- orthorhombic Sc-Ru-Ir-Ga compound ScRuIrGa (Pmmm): r²SCAN imaginary dielectric function ε<sub>2</sub> (interband only) at 3 eV 15, imaginary dielectric function ε<sub>2</sub> (interband only) at 5 eV 12
- hexagonal Ti-Rh-Ir-Ga compound Ti<sub>3</sub>Rh<sub>2</sub>IrGa<sub>3</sub> (P-62m): r²SCAN total magnetic moment per atom 0.1 Bohr magnetons per atom
- rhombohedral sodium strontium manganese bromide (Na<sub>2</sub>SrMnBr<sub>6</sub>) (R3): r2SCAN+U+rVV10 electron density-of-states effective mass 0.23 m₀, 300 K effective density of conduction-band states N<sub>C</sub> 2.7e+18 per cm³, gap to the next-higher conduction band in the same spin channel 1.67 eV, spin splitting between the conduction band edges 0.23 eV, hole effective mass 6.7 m₀, m<sub>dh</sub>* 8.9 m₀
- tetragonal Y-Zn compound YZn<sub>4</sub> (I4/mmm): r²SCAN (remark: metallic, and in good metals electrons carry most of the heat) bulk modulus divided by modulus of rigidity 2.55, longitudinal sound velocity v<sub>L</sub> 4.45 km s⁻¹, S-wave velocity V<sub>S</sub> 2.26 km s⁻¹, average elastic wave velocity v<sub>m</sub> 2.53 km s⁻¹, Debye temperature θ<sub>D</sub> 289 K, amorphous limit of the lattice thermal conductivity 0.73 W/(m K)
- La3Pd2AgIn3 (P-62m): r²SCAN 5d orbital population per La atom (occupied states) 2.1, lanthanum 5d band centre (filled states only, Fermi level at zero) -2.08 eV, 4f orbital population per La atom (occupied states) 0.2, lanthanum 4f band centre (filled states only, Fermi level at zero) -1.55 eV, 4d orbital population per Pd atom (occupied states) 9.2, palladium 4d band centre (filled states only, Fermi level at zero) -3.16 eV
- TlCrF4 (C2/c): r2SCAN+U mean net atomic charge of Tl from Bader analysis 0.89 e, mean net atomic charge of Cr from Bader analysis 2.08 e, mean net atomic charge of F from Bader analysis -0.74 e
- orthorhombic lanthanum iron carbide (LaFe<sub>2</sub>C<sub>2</sub>) (Fddd): r²SCAN highest spin moment in any atom-centred sphere 1.07 μ_B, average spin splitting in the highest 1 eV of occupied states 0.099 eV, average spin splitting in the lowest 1 eV of unoccupied states 0.093 eV, maximum spin polarisation of the current 5 %, energy by which the best altermagnetic configuration is favored over the best non-altermagnetic one 2.3 meV per magnetic atom
- triclinic C<sub>20</sub>H<sub>24</sub>Mo<sub>2</sub>N<sub>2</sub>O<sub>8</sub> (P-1): r2SCAN+rVV10 bulk modulus 14 GPa
- Ni2MnAl (Fm-3m): r²SCAN 400–700 nm absorption cross section per volume of a sphere in water in the small-particle limit 21 μm²/μm³, 700–1350 nm absorption cross section per volume of a sphere in water in the small-particle limit 10 μm²/μm³
- hexagonal Ca-Ru-Sn compound Ca<sub>2</sub>RuSn<sub>3</sub> (P6<sub>3</sub>/mmc): r²SCAN ⟨V<sub>Bader</sub>⟩(Ca) 14.8 Å3, ⟨V<sub>Bader</sub>⟩(Ru) 24.8 Å3, ⟨V<sub>Bader</sub>⟩(Sn) 28.5 Å3
- orthorhombic vanadium cobalt boride (VCoB<sub>2</sub>) (Pnma): r²SCAN minimum B–B interatomic distance 1.79 Å, first-neighbor distance r(Co–B) 1.95 Å, first-neighbor distance r(V–B) 2.25 Å
- monoclinic cesium hexachlorotantalate (CsTaCl<sub>6</sub>) (C2/c): r2SCAN+rVV10 V<sub>zz</sub>(Cs) -0.69 ×10²¹ V/m², EFG asymmetry parameter η at the Cs site 0.43, unsigned quadrupole coupling constant (QCC) of Cs 0.057 MHz, highest-frequency Cs NQR line 0.012 MHz, V<sub>zz</sub>(Ta) -1.18 ×10²¹ V/m², EFG asymmetry parameter η at the Ta site 0.43